When a Na₃Li₃Cl₄I₂(110) slab (space group P2/m) (10.4 Å film) is calculated with PBEsol, the mean nearest-neighbour (NN) spacing is 2.490 angstrom, the film thickness t from the outermost nuclear positions is 8.993 angstrom and the shortest nearest-neighbor distance is 2.277 angstrom. We ran PBE on a fergusonite YNbO₄(010) slab (5.5 Å film) and found that its mean nearest-neighbour (NN) spacing is 1.918 angstrom, its film thickness t from the outermost nuclear positions is 4.685 angstrom and its shortest nearest-neighbor distance is 1.848 angstrom. When a HfRuTiN₃(010) slab (space group Imm2) (8.3 Å film) is calculated with PBEsol, the mean nearest-neighbour (NN) spacing is 2.034 angstrom, the film thickness t from the outermost nuclear positions is 6.539 angstrom and the shortest nearest-neighbor distance is 1.961 angstrom. When the (11-20) surface of Sr2N (space group R-3m) (5.7 Å film) is calculated with PBEsol, the mean nearest-neighbour (NN) spacing is 2.375 angstrom, the film thickness t from the outermost nuclear positions is 3.801 angstrom and the shortest nearest-neighbor distance is 2.318 angstrom. When the (110) surface of L10 MnGa (space group P4/mmm) (11.3 Å film) is calculated with PBEsol, the mean nearest-neighbour (NN) spacing is 2.586 angstrom, the film thickness t from the outermost nuclear positions is 9.826 angstrom and the shortest nearest-neighbor distance is 2.554 angstrom. When a TaW(100) slab (space group Cmmm) (9.7 Å film) is calculated with PBE, the mean nearest-neighbour (NN) spacing is 2.719 angstrom, the film thickness t from the outermost nuclear positions is 7.983 angstrom and the shortest nearest-neighbor distance is 2.656 angstrom. We ran PBEsol on a HfSnSe₄(001) slab (space group I4₁/a) (10.3 Å film) and found that its mean nearest-neighbour (NN) spacing is 2.622 angstrom, its film thickness t from the outermost nuclear positions is 9.610 angstrom and its shortest nearest-neighbor distance is 2.606 angstrom. We ran PBEsol on a NbO(110) slab (space group Pm3̄m) (16.8 Å film) and found that its mean nearest-neighbour (NN) spacing is 2.072 angstrom, its film thickness t from the outermost nuclear positions is 14.88 angstrom and its shortest nearest-neighbor distance is 2.021 angstrom. When a PtNiSi₂(010) slab (space group Pmn2₁) (10.8 Å film) is calculated with PBE, the mean nearest-neighbour (NN) spacing is 2.349 angstrom, the film thickness t from the outermost nuclear positions is 9.730 angstrom and the shortest nearest-neighbor distance is 2.299 angstrom. When the (111) surface of Ru (space group Fm-3m) (6.6 Å film) is calculated with PBE, the mean nearest-neighbour (NN) spacing is 2.627 angstrom, the film thickness t from the outermost nuclear positions is 4.235 angstrom and the shortest nearest-neighbor distance is 2.627 angstrom. We ran PBEsol on the (110) surface of delta′-Ti2N (space group I41/amd) (5.8 Å film) and found that its mean nearest-neighbour (NN) spacing is 1.969 angstrom, its film thickness t from the outermost nuclear positions is 4.287 angstrom and its shortest nearest-neighbor distance is 1.905 angstrom. We ran PBEsol on a (001) surface slab of Sc₂InN₃ (about 10 Å thick ({110} on the underlying cubic axes), with Al for the outermost Sc) and found that its mean nearest-neighbour (NN) spacing is 2.066 angstrom, its distance between the outermost atomic planes is 7.824 angstrom and its minimum distance d_min from a substitution site to any atom in the rest of the slab is 1.962 angstrom. We ran PBEsol on a Si₂CGe(112̄0) slab (space group R3m) (5.1 Å film) and found that its mean nearest-neighbour (NN) spacing is 2.060 angstrom, its film thickness t from the outermost nuclear positions is 4.654 angstrom and its shortest nearest-neighbor distance is 1.793 angstrom. When a 2D sheet of HfZr₂TiS₈ is calculated with r2SCAN, the mean nearest-neighbour (NN) spacing is 2.492 angstrom, the distance between the outermost atomic planes is 2.907 angstrom, the lattice parameter a is 6.258 angstrom, the b lattice parameter is 7.237 angstrom, the average bond length from Hf to its 6 closest atoms is 2.534 angstrom and the average bond length from Zr to its 6 closest atoms is 2.561 angstrom. We ran PBE on an alpha-cristobalite-like CO₂(100) slab (6.1 Å film) and found that its mean nearest-neighbour (NN) spacing is 1.291 angstrom, its film thickness t from the outermost nuclear positions is 7.056 angstrom and its shortest nearest-neighbor distance is 1.186 angstrom. We ran PBEsol on a BaScO₂I(100) slab (space group Cmcm) (9.1 Å film) and found that its mean nearest-neighbour (NN) spacing is 2.359 angstrom, its film thickness t from the outermost nuclear positions is 8.595 angstrom and its shortest nearest-neighbor distance is 1.892 angstrom. We ran PBE on a LiPbOI(010) slab (space group C2/m) (8.1 Å film) and found that its mean nearest-neighbour (NN) spacing is 2.145 angstrom, its film thickness t from the outermost nuclear positions is 6.234 angstrom and its shortest nearest-neighbor distance is 1.785 angstrom. When a 2D sheet of Sn₂PtSSe₅ (space group Cm) (2 layers) is calculated with rev-vdW-DF2, the mean nearest-neighbour (NN) spacing is 2.582 angstrom, the distance between the outermost atomic planes is 9.283 angstrom and the mean interlayer distance is 5.977 angstrom. We ran PBE+D3(BJ) on a sheet of PtSiSe2TeS (space group Cm) (1 layer) and found that its mean nearest-neighbour (NN) spacing is 2.433 angstrom, its distance between the outermost atomic planes is 2.937 angstrom, its lattice parameter a is 3.586 angstrom and its b lattice parameter is 6.228 angstrom. We ran PBE on a NbAl(112̄0) slab (space group P6̄m2) (7.3 Å film) and found that its mean nearest-neighbour (NN) spacing is 2.763 angstrom, its film thickness t from the outermost nuclear positions is 5.639 angstrom and its shortest nearest-neighbor distance is 2.709 angstrom. When a ScAlN₂(110) slab (space group P4/mmm) (4.3 Å film) is calculated with PBEsol, the mean nearest-neighbour (NN) spacing is 2.040 angstrom, the film thickness t from the outermost nuclear positions is 2.263 angstrom and the shortest nearest-neighbor distance is 1.932 angstrom. When a PdNiGe₂(010) slab (space group P2₁/m) (3.6 Å film) is calculated with PBE, the mean nearest-neighbour (NN) spacing is 2.370 angstrom, the film thickness t from the outermost nuclear positions is 2.989 angstrom and the shortest nearest-neighbor distance is 2.313 angstrom. When a CoNi₂Si₆(112̄0) slab (space group P3̄m1) (5.7 Å film) is calculated with PBE, the mean nearest-neighbour (NN) spacing is 2.319 angstrom, the film thickness t from the outermost nuclear positions is 4.021 angstrom and the shortest nearest-neighbor distance is 2.300 angstrom. When a Ca₄AsSbO(100) slab (space group I4mm) (9.1 Å film) is calculated with PBEsol, the mean nearest-neighbour (NN) spacing is 2.544 angstrom, the film thickness t from the outermost nuclear positions is 7.153 angstrom and the shortest nearest-neighbor distance is 2.254 angstrom.